Computed values

CuAgGaBO4 (space group I-4) by HSE06 hybrid DFT => energy of formation -1.41 eV/atom
AlLiSi (space group F-43m) by DFT-LDA => bulk modulus 69 GPa
ordered Hg$_{0.25}$Zn$_{0.75}$Te (space group R3m) by HSE06 hybrid DFT => energy of formation -0.52 eV/atom
Zn$_{4}$SnSe$_{5}$ (space group I-4m2) by r²SCAN+rVV10 => volume 24.9 Å³/atom